We ran LC-ωPBE-D3(BJ)/SMD//B3LYP-D4 on the aqueous cleavage of the Ti-O bond of Ti(OH)3-OTi(OH)3 (a cluster model of TiO2) by HO2⁻ (keeping its O-O bond) (3 further explicit waters, etchant at 1 mol/L, a path on which the metal first binds the new group) (remark: this method missed its lab check; includes the metal's uptake of water; the metal may hold too few waters; forms with a further bridge, which can be much lower, were left out) and found that its Gibbs energy of the first intermediate relative to the separated reactants (with the bond whole and a new group other than water on the metal, 25 °C) is -23.7 kJ/mol and its Gibbs energy of the second transition state relative to the separated reactants (H transfer, 25 °C) is -28.0 kJ/mol. When the gas-phase dissociation MgCp(OSiMe3)⁻ → Mg(OSiMe3) + Cp⁻ is calculated with ωB97M-V//ωB97X-D3(BJ) (remark: not checked against measurements), the dissociation energy at 0 K is 1.92 eV. When the reaction Zn-O + HCl → Zn-Cl + H-O of one molecule with one Zn-O bond in amorphous InGaZnO4 (at one 1.97 Å bond picked for a low product, with the attacked Zn bonded to 4 O, and the leaving O to 2 Zn and 2 In at angles of 84°, 113° and 166° to the bond) is calculated with r²SCAN+rVV10 (remark: this method missed its lab check on reaction energies; a learned potential made the glass; other bonds change too; the search is unsure in glasses with a metal; the molecule falls apart with no barrier; the attacked bond doesn't fully break), the free energy of reaction (each gas at 1 bar, 25 °C) is -0.52 eV, the free energy of reaction (each gas at 1 bar, 400 °C) is 0.08 eV and the free energy of reaction (each gas at 1 bar, 900 °C) is 0.87 eV. When an Al dopant on a Hf site adjacent to a Si dopant on a Hf site (Al(Hf)–Si(Hf)) in ordered Hf0.5Zr0.5O2 [Pc] (polar orthorhombic phase, alternating Hf and Zr (001) layers, charge state -1, C1 symmetry) is calculated with PBEsol at r²SCAN's lattice, the mean distance from Si to 4 O neighbours (for the defect's Si) is 1.670 Å. When the gas-phase dissociative electron attachment e⁻ + TeMe(NEt2) → TeMe⁻ + NEt2 is calculated with CCSD(T)//ωB97X-D3(BJ) (remark: not checked against measurements), the thermochemical threshold energy at 0 K is 0.06 eV. When a Mn dopant on a Hf site (Mn(Hf)) in hafnon (hafnium orthosilicate) (charge 0, spin 3/2, about C2v symmetry, nucleus: Hf with 8 O at 2.09 to 2.27 Å, 3.47 Å from the atom with the most spin, mean of 2 alike) is calculated with DD-PBE0 on HSE06 geometries, the net spin on the atom (in its Voronoi cell) is 0.001 electrons. We ran RPBE on rescaled r²SCAN geometries on a freestanding 0.56-nm-thick (100)-oriented thin film of palladium monosilicide (PdSi) [Pnma] (8-atomic-layer slab, Si-terminated on both sides, unrelaxed spacing of 0.97 Å to the subsurface Pd layer) and found that its density of states at the Fermi level is 0.516 states/(eV atom). We ran PBEsol on perovskite-phase LaLuO3 (single-domain (110) film, -2% biaxial epitaxial strain, Pnma, a_pc ≤ b_pc, at 0 K and constant strain) (remark: not checked against measurements) and found that its lowest principal static permittivity is 26.1, its middle principal static permittivity is 29.3 and its highest principal static permittivity is 32.2. We ran harmonic transition-state theory on RPBE//rev-vdW-DF2 on the OH(a) → H(a) + O(a) dissociation step on the Si/Ti-terminated Ti5Si3(0001) facet (remark: the program warned about an electronic state) and found that its log10 of the forward rate constant in s⁻¹ (200 °C) is 8.6, its log10 of the forward rate constant in s⁻¹ (300 °C) is 9.4 and its log10 of the forward rate constant in s⁻¹ (400 °C) is 9.9. We ran PBEsol on r²SCAN geometries on the recoil ejection of Hf from the surface of amorphous HfO2 with 6.7 OH per nm², then modified (OH replaced by Cl: 3.3 per nm²) (kick along the outward normal to the Hf atom, which has 5 Hf-O and 2 Hf-Cl bonds to the surface and lies 3.39 Å below the highest atom, 1.19 nm² cell at 0 K) (remark: not checked against measurements; a learned potential made the glass) and found that its frozen-atom removal energy (to take neutral Hf far away with every atom frozen) is 23.99 eV. When substitutional Ti at the Ru site of the Σ5 (210)[001] symmetric tilt grain boundary in CsCl-type RuAl (solute on the roomiest Ru site, 1.19 nm² of boundary per solute atom) is calculated with r2SCAN (remark: not checked against measurements), the segregation energy from a substitutional site in bulk RuAl (negative if bound) is -1.92 eV. When an In atom (bonded to 6 O; to 5 O without the defect; 3.37 Å from the defect) at an O vacancy (charge +2; the missing O was bonded to 2 Ga; nearest metals Ga at 2.2 Å, Ga at 2.7 Å, Ga at 2.9 Å, In at 3.4 Å and In at 3.5 Å) in amorphous In-Ga oxide (In:Ga = 1:2) is calculated with r2SCAN (remark: not checked against measurements; a learned potential made the glass; without the cell's charged background, about 0.2 eV higher per unit of positive charge; with the core hole its sign may differ), the initial-state In 1s binding-energy shift (relative to its element's mean in the defect-free film) is 0.41 eV and the initial-state In 1s binding-energy shift (relative to the same atom without the defect) is 0.00 eV. We ran harmonic transition-state theory on RPBE//rev-vdW-DF2 on the reaction HCHO* → CH2* + O* on Co/Si-terminated CoSi2(110) and found that its log10 of the forward rate constant in s⁻¹ (200 °C) is 5.6, its log10 of the forward rate constant in s⁻¹ (300 °C) is 6.9, its log10 of the forward rate constant in s⁻¹ (400 °C) is 7.8, its log10 of the backward rate constant in s⁻¹ (300 °C, per site at unit coverages) is -4.3 and its log10 of the reaction probability per collision from the gas (300 °C) is -0.1. We ran PBEsol on the band of the antisymmetric Ir-O stretch of O bonded to C and Ir (mixed with the C-C stretch of CH3 bonded to C; one mode per cell) at the reacting site after the step Si-H* + Ir(acac)3 → Si-Ir(acac)2* + Hacac on Si(100)-(2×1), with one H on each dimer atom (1.2 nm² cell) (remark: the product may have lower forms) and found that its harmonic wavenumber is 465 cm-1. When the removal of one surface atom as YF3(g) on HF adsorbed at 3.1 nm⁻² on fluorinated bixbyite Y2O3(111) bearing 3.1 bridge-bonded F per nm² (1.94 nm² slab cell) is calculated with r²SCAN+rVV10 (remark: not checked against measurements; a rebuilt layer, which a real surface needn't reach; an upper bound), the removal energy (at the easiest site found, with any ligands taken from the surface) is 8.08 eV. We ran RPBE//r²SCAN+rVV10 on the reaction Zn(dmae)* + F* + Hdmae(g) → Zn(dmae)2* + HF(g) (dmae = 2-dimethylaminoethoxide) at a top Zn atom (originally bonded to 5 F) on ZnF2(110) (1.65 nm² cell) (remark: not checked against measurements; a state may be metastable) and found that its reaction energy of the ligand's uptake is 0.87 eV. We ran r²SCAN on r²SCAN+rVV10 geometries on a surface Rh atom (bonded to 9 Rh, and to Si of the adsorbate; level with the adsorbate-free surface's top heavy atom; one of 2 alike) beside the adsorbed product of the step SiH2Cl* → SiH2* + Cl* (earlier: SiH2Cl2 dissociates at its bond to Cl) on adsorbate-free Rh (111) facet (at a coverage of 1.01/nm²) (remark: the product may have lower forms) and found that its Bader charge of Rh (ground state) is -0.36 e, its Bader charge of Rh (with the core hole, counting its charge) is -0.40 e and its range of the initial-state Rh 3d5/2 shifts over the like atoms (highest less lowest) is 0.10 eV. When randomly distributed Zn_Ir substitutional defects in iridium (Ir) [Fm-3m] (concentration of 12.0 per 100 host sites) is calculated with PBEsol, the root-mean-square displacement of the atoms from their lattice sites is 0.02 Å and the largest principal strain against the perfect crystal at equal volume (in any cell, uncertain by up to 2 points) is 0.1 %. We ran PBE0-D4//rev-vdW-DF2 on solid Ta(C5H15N2Si)(NtBu)(NMe2)2 (C5H15N2Si has SMILES CN(C)[N-][Si](C)(C)C) (molecular crystal, space group P21/c, 8 formula units per primitive cell) (remark: the same calculation in rev-vdW-DF2 missed its lab check on differences between like compounds) and found that its static sublimation energy (no vibrations) is 95.3 kJ/mol, its sublimation enthalpy at 298 K (estimated as the static energy minus 2RT) is 90.4 kJ/mol and its D4 dispersion part of the static sublimation energy is 110.8 kJ/mol. When an O dangling bond (backed by two Hf) near the interface of amorphous HfO2 on monolayer WS2 (1.2 Å into the amorphous HfO2 from interface 1, total charge 0, reaction: O-H + H′2 → O-H′ + HH′) is calculated with RPBE + transition-state theory with a kT/h prefactor (remark: one path at one site in one model; not checked against measurements), the log10 of the zero-point-corrected forward rate per second (at 125 °C) is -3.0, the log10 of the zero-point-corrected forward rate per second (at 400 °C) is 3.8, the log10 of the zero-point-corrected reverse rate per second (at 125 °C) is -3.0 and the log10 of the zero-point-corrected reverse rate per second (at 400 °C) is 3.8. When Lu-doped polar orthorhombic HfO2 (Pca2₁) with Lu on 6.25% of cation sites and charge-compensating vacancies on 1.56% of O sites ((001) film, -2% epitaxial strain, one Hf30Lu2O63 SQS supercell) is calculated with r²SCAN+rVV10, the effective coordination number of Lu is 6.3, the mean bond length of Lu is 2.196 Å, the effective coordination number of Hf is 6.7, the mean bond length of Hf is 2.113 Å, the effective coordination number of O is 3.4 and the mean bond length of O is 2.115 Å. When Ni migration by the vacancy mechanism in MoP [P-6m2] (on P's site, paired with a vacancy of P, rich limits set by the pure elements or spontaneous vacancies, ignoring other compounds) is calculated with r2SCAN (remark: this method missed its lab check; an upper bound; diffusion in real samples may be far faster), the activation energy of diffusion with equilibrium vacancies (Mo-rich) is 3.65 eV and the activation energy of diffusion with equilibrium vacancies (P-rich) is 5.07 eV. We ran r²SCAN ΔSCF on r²SCAN+rVV10 geometries on an F atom (bonded to C; one of 2 alike) of intact adsorbed CF3 on pristine TiN(100) (at a coverage of 0.86/nm²) (remark: not checked against measurements) and found that its initial-state part of the F 1s shift (relative to F bonded to H in gaseous HF, after adding the adsorbate-free surface's work function) is -0.36 eV. When the reaction W(CH3)6(g) + 3/4 (CH3)3CNH2(g) → W(s) + 3 CH3CH2CH3(g) + 3/4 NH3(g) is calculated with ωB97M(2) with measured sublimation enthalpies (remark: the same calculation in ωB97M-V missed its lab check), the reaction enthalpy at 298 K is -5.16 eV. We ran LAK on r²SCAN geometries on an O atom (bonded to 1 In, 1 Ga and 1 Zn; 3.24 Å from the defect) at interstitial H (charge -1; as H on metal; nearest metals Zn at 1.6 Å, Zn at 1.8 Å, Zn at 2.6 Å, Ga at 2.9 Å and Ga at 3.4 Å) in amorphous In-Ga-Zn oxide (In:Ga:Zn = 1:3:6) (remark: such values missed their lab check; a learned potential made the glass; usually not the lowest form at this charge; includes a lasting rearrangement of the glass) and found that its quadrupole coupling C_Q of ¹⁷O is 3.80 MHz. When anatase TiO2 with 4 Sb for Ti and 1 Ti vacancy in 16 formula units (lowest arrangement found, stress-free, space group P1, the ideal anatase cell's axes a ≤ b, single domain at 0 K and fixed strain) is calculated with r²SCAN+rVV10 with PBEsol's Born charges and ε∞ (remark: this method missed its lab check), the permittivity between fields of ±1 MV/cm (along b) is 36.5, the polarization induced by 1 MV/cm (along b, in the stiffer sense) is 3.11 μC/cm², the energy density stored at 1 MV/cm (along b, in the stiffer sense) is 1.54 J/cm³, the polarization induced by 1 MV/cm (along b, in the softer sense) is 3.17 μC/cm² and the energy density stored at 1 MV/cm (along b, in the softer sense) is 1.58 J/cm³. We ran r2SCAN on an In atom (bonded to 6 O; 2.95 Å from the defect) at interstitial H (charge +1; as a hydroxyl; nearest metals Ga at 2.3 Å, Ga at 2.5 Å, Ga at 2.7 Å, In at 2.9 Å and In at 3.1 Å) in amorphous oxide of In and Ga in the atomic ratio 1:5 (remark: not checked against measurements; a learned potential made the glass; without the cell's charged background, about 0.2 eV higher per unit of positive charge; with the core hole its sign may differ) and found that its initial-state In 1s binding-energy shift (relative to its element's mean in the defect-free film) is -0.43 eV and its initial-state In 1s binding-energy shift (relative to the same atom without the defect) is 0.30 eV. We ran PBEsol ΔSCF on HSE06 geometries on an O atom (bonded to 3 Al at 1.73 to 1.83 Å; 4.3 Å from the defect's centre; 3.1 Å into the amorphous Al2O3 from the interface) at an O vacancy (charge 0; 0.5 Å into the amorphous Al2O3 from the interface) in a stack of a-ZrO2 on a-Al2O3 (remark: atoms' shifts narrowly missed their lab check; one small model of the interface; includes this model's interface dipole) and found that its core-level O 1s binding-energy shift (relative to the mean line inside the amorphous ZrO2 without the defect) is 0.59 eV, its initial-state part of the O 1s shift (relative to the mean line inside the amorphous ZrO2 without the defect) is -0.80 eV and its final-state (screening) part of the O 1s shift (relative to the mean line inside the amorphous ZrO2 without the defect) is 1.39 eV. When a Mg dopant on an Al site adjacent to a Mg dopant on an Al site (Mg(Al)–Mg(Al)) in aluminium nitride (AlN) (charge -1, spin 1/2, about Cs symmetry, nucleus: N with 4 Al at 1.88 to 1.90 Å, 2.94 Å from the atom with the most spin, mean of 2 alike) is calculated with DD-PBE0 on HSE06 geometries, the isotropic ¹⁴N hyperfine coupling a is 1.28 MHz, the axial ¹⁴N hyperfine coupling b (A∥ = a + 2b) is 1.59 MHz, the quadrupole coupling eQVzz/h of ¹⁴N is 0.12 MHz and the net spin on the atom (in its Voronoi cell) is 0.026 electrons. We ran r2SCAN on platinum dialuminide (PtAl2) [Fm-3m] (fluorite lattice, [111] tensile loading under constant 4 GPa hydrostatic confinement, all other strains free to relax, stress and strain as increments from the hydrostatic preload) (remark: past the first instability in r2SCAN) and found that its volume change (at 30% tensile strain) is 7.8 %, its volume change (at 32.5% tensile strain) is 9.0 %, its volume change (at 33.8% tensile strain) is 9.7 %, its volume change (at 35% tensile strain) is 10.3 %, its volume change (at 36.2% tensile strain) is 10.7 % and its volume change (at 37.5% tensile strain) is 10.7 %. We ran r²SCAN+rVV10//rev-vdW-DF2 on the reaction SiBr2Cl2* → SiBr2Cl* + Cl* on Si-terminated ZrSi2(021) (axes c < a < b) (remark: not checked against measurements) and found that its reaction energy (each species adsorbed separately) is -1.82 eV. We ran r²SCAN+rVV10//rev-vdW-DF2 on BH2(ads) on Mo(110) with an initial acetylacetonate coverage of 2.3 per nm² (1.75 nm² cell, acac: acetylacetonate) (remark: the same calculation in rev-vdW-DF2 missed its lab check on clean surfaces; the layer rearranges into a higher form than its reference, and a lower one may exist; the layer has a lower arrangement that the search missed) and found that its formation energy (against BH3(g) and H2(g)) is -2.54 eV.